{"formula": "gamma-gallium selenide", "sg": "R3m", "case": "Ir_Ga (site 2 of 2), 1 in every 14 substituted", "xc": "HSE06+D3", "lattice parameter a [Å]": 3.783, "c lattice constant [Å]": 24.34, "⟨dNN⟩ (dopant site, 4-fold coordination) [Å]": 2.419, "relative variation of the volume per atom [%]": -0.349}
{"formula": "SrNiCuGa", "sg": "R3m", "case": "Ca_Sr, 1 in every 8 substituted", "xc": "r2SCAN", "lattice parameter a [Å]": 4.188, "c lattice constant [Å]": 15.64, "⟨dNN⟩ (dopant site, 14-fold coordination) [Å]": 3.338, "relative variation of the volume per atom [%]": -0.987}
{"formula": "Fe₅Pt₄Pd", "sg": "P2/m", "case": "Al_Fe (next to 4 Fe, 2 Pd and 6 Pt), 1 in every 20 substituted", "xc": "r2SCAN", "lattice parameter a [Å]": 4.591, "lattice parameter b [Å]": 2.753, "c lattice constant [Å]": 11.06, "⟨dNN⟩ (dopant site, 12-fold coordination) [Å]": 2.705, "relative variation of the volume per atom [%]": 0.249}
{"formula": "MgZn5S5Se", "sg": "P3m1", "xc": "r2SCAN", "lattice parameter a [Å]": 3.871, "c lattice constant [Å]": 19.02}
{"formula": "Hf₂CuIn", "sg": "I4/mmm", "xc": "r2SCAN", "lattice parameter a [Å]": 4.427, "c lattice constant [Å]": 15.42, "ρ [g/cm³]": 11.77, "mean nearest-neighbour (NN) spacing [Å]": 2.843, "minimum atomic pair distance r_min [Å]": 2.743}
{"formula": "Sc2In3GaN6", "sg": "C2/m", "xc": "r2SCAN", "lattice parameter a [Å]": 10.11, "lattice parameter b [Å]": 4.557, "c lattice constant [Å]": 6.432, "ρ [g/cm³]": 6.941, "mean nearest-neighbour (NN) spacing [Å]": 2.212, "conventional unit cell angle β [°]": 108.2}
{"formula": "Hf2NbMn8Al", "sg": "P3m1", "xc": "r2SCAN", "lattice parameter a [Å]": 4.794, "c lattice constant [Å]": 8.100}
{"formula": "Y4PSe2S", "sg": "P2/m", "case": "Br substituting for S, 1 in 4", "xc": "r2SCAN", "lattice parameter a [Å]": 6.971, "lattice parameter b [Å]": 4.014, "c lattice constant [Å]": 7.041, "⟨dNN⟩ (dopant site, 6-fold coordination) [Å]": 2.971, "relative variation of the volume per atom [%]": 1.064}
{"formula": "KB₂TaO₆", "sg": "Pmn2₁", "case": "N_O (site 2 of 4), 1 in every 24 substituted", "xc": "r2SCAN", "lattice parameter a [Å]": 7.404, "lattice parameter b [Å]": 3.889, "c lattice constant [Å]": 9.256, "⟨dNN⟩ (dopant site, 2-fold coordination) [Å]": 2.043, "relative variation of the volume per atom [%]": -1.180}
{"formula": "Ca₄In₃", "sg": "R-3", "xc": "r2SCAN", "lattice parameter a [Å]": 14.64, "c lattice constant [Å]": 6.685}
{"formula": "Sc2Ni4GaGe3", "sg": "P-4m2", "case": "Cd substituting for Ga, 1 in 4", "xc": "r2SCAN", "lattice parameter a [Å]": 3.874, "c lattice constant [Å]": 9.927, "⟨dNN⟩ (dopant site, 4-fold coordination) [Å]": 2.518, "relative variation of the volume per atom [%]": 1.161}
{"formula": "Cu3Sn", "sg": "P63/mmc, No. 194", "case": "Re-on-Sn substitution, 1 in 6", "xc": "r2SCAN", "lattice parameter a [Å]": 5.435, "c lattice constant [Å]": 4.307, "⟨dNN⟩ (dopant site, 12-fold coordination) [Å]": 2.629, "relative variation of the volume per atom [%]": -1.866}
{"formula": "Hf3TiO8", "sg": "Pm", "case": "La substituting for Hf (site 3 of 3), 1 in 12", "xc": "HSE06", "lattice parameter a [Å]": 5.560, "lattice parameter b [Å]": 3.520, "c lattice constant [Å]": 6.475, "⟨dNN⟩ (dopant site, 9-fold coordination) [Å]": 2.503, "relative variation of the volume per atom [%]": 8.526}
{"formula": "Hf₅Zn", "sg": "P4/mmm", "xc": "r2SCAN", "lattice parameter a [Å]": 3.182, "c lattice constant [Å]": 12.44, "ρ [g/cm³]": 12.62, "mean nearest-neighbour (NN) spacing [Å]": 3.011, "minimum atomic pair distance r_min [Å]": 2.888}
{"formula": "LaPtGa2Al", "sg": "Imm2", "xc": "r2SCAN", "lattice parameter a [Å]": 4.292, "lattice parameter b [Å]": 4.362, "c lattice constant [Å]": 10.71, "ρ [g/cm³]": 8.290, "mean nearest-neighbour (NN) spacing [Å]": 2.634, "minimum atomic pair distance r_min [Å]": 2.474}
{"formula": "Au₃In₄Sn₂", "sg": "I-4m2", "xc": "r2SCAN", "lattice parameter a [Å]": 4.671, "c lattice constant [Å]": 19.95, "ρ [g/cm³]": 9.826, "mean nearest-neighbour (NN) spacing [Å]": 2.859, "minimum atomic pair distance r_min [Å]": 2.856}